{"formula": "NaSbI4", "sg": "P2/c, monoclinic", "xc": "r2SCAN+rVV10", "bulk modulus [GPa]": 18}